Calculated properties

Compound; Theory; Remark; Vibrational thermal conductivity at 300 K [W/(m K)]
a-Mn–Sc–Co–P (47 at.% Mn, 15 at.% Sc, 14 at.% Co and 24 at.% P); r2SCAN; "a learned potential made the glass; this method failed its lab check"; 0.69